First-principles data

Pt2CuGa (I4/mmm)
functional: optB86b-vdW
density of states within about 0.2 eV of the Fermi level: 0.251 states/eV per atom
mean Fermi velocity: 9.644 10⁵ m/s

(010)-oriented Ti2VN3 surface (P21/m), t_film = 5.9 Å
functional: DFT (PBEsol)
density of states within about 0.2 eV of the Fermi level: 0.611 states/eV per atom

(001)-oriented Sc5CN4 surface (I4/m), t_film = 4.5 Å
functional: r2SCAN meta-GGA
density of states within about 0.2 eV of the Fermi level: 0.421 states/eV per atom

Zr4NbC4, (001) thin film, about 9 Å thick, orientation given in the ordered crystal's axes, with boron in place of the outermost carbon
functional: DFT (PBEsol)
density of states within about 0.2 eV of the Fermi level: 0.508 states/eV per atom

(100)-oriented Sr3InAlSi2 surface (Imm2), t_film = 8.5 Å
functional: DFT (PBEsol)
density of states within about 0.2 eV of the Fermi level: 0.528 states/eV per atom

(100)-oriented TaAlB surface (Cmcm), t_film = 4.9 Å
functional: HISS
density of states within about 0.2 eV of the Fermi level: 0.535 states/eV per atom

UPt (Cmcm)
functional: DFT-LDA
density of states within about 0.2 eV of the Fermi level: 2.423 states/eV per atom
mean Fermi velocity: 1.215 10⁵ m/s
spin polarisation near the Fermi level: 18.49 %

Sr2Sc2Bi2S (I4/mmm)
functional: DFT-LDA
density of states within about 0.2 eV of the Fermi level: 1.095 states/eV per atom

Ti4Al3, (0001) thin film, thickness ≈ 11 Å, Si substituted for the outermost Al
functional: DFT (PBEsol)
density of states within about 0.2 eV of the Fermi level: 0.957 states/eV per atom
spin polarisation near the Fermi level: 6.58 %
largest spin moment on one atom: 0.581 μB

(010)-oriented VMo4 surface (C2/m), t_film = 4.4 Å
functional: r2SCAN meta-GGA
density of states within about 0.2 eV of the Fermi level: 1.133 states/eV per atom

(110)-oriented TiTaNbIr surface (F-43m), t_film = 11.2 Å
functional: DFT-LDA
density of states within about 0.2 eV of the Fermi level: 0.979 states/eV per atom

(100)-oriented Pd13Ni2 surface (P-1), t_film = 9.3 Å
functional: HSE06 hybrid DFT
density of states within about 0.2 eV of the Fermi level: 0.464 states/eV per atom
spin polarisation near the Fermi level: -58.38 %
largest spin moment on one atom: 1.536 μB